Simulation summary

* rock-salt HfC in Fm-3m, -0.5% biaxial strain in the (110) plane: optB88-vdW DOS within ~0.2 eV of E_F 0.140 states/eV per atom, ΔE vs. the undeformed cell 1.040 meV per atom, average in-plane stress (σ_xx + σ_yy)/2 (tensile > 0) -2.927 GPa
* As4BGa2In in P3m1: SCAN DOS within ~0.2 eV of E_F 0.051 states/eV per atom
* AgAlNiPt in Pmmm: LDA (VWN) DOS within ~0.2 eV of E_F 0.276 states/eV per atom, mean Fermi speed 3.932 10⁵ m/s
* CNNb2 in P4/mmm: PBEsol DOS within ~0.2 eV of E_F 0.414 states/eV per atom, mean Fermi speed 8.358 10⁵ m/s